r2SCAN+rVV10 gives polar orthorhombic (Pca21) HfO2 with Mg on 6.25% of the cation sites and Nb on 12.5% of the cation sites (stress-free, one quasi-random Hf26Nb4Mg2O64 cell) a Bader charge of Nb (average) of 2.88 e, a Bader charge of Hf (average) of 2.73 e, a Bader charge of Mg (average) of 1.78 e and a Bader charge of O (average) of -1.34 e.

r2SCAN+rVV10 predicts that Sr/Nb co-substituted HfO2 (monoclinic, P21/c) with cation fractions of 6.25% and 12.5%, respectively (stress-free, one quasi-random Hf26Nb4Sr2O64 cell) has a Bader charge of Nb (average) of 2.86 e, a Bader charge of Hf (average) of 2.72 e, a Bader charge of Sr (average) of 1.58 e and a Bader charge of O (average) of -1.33 e.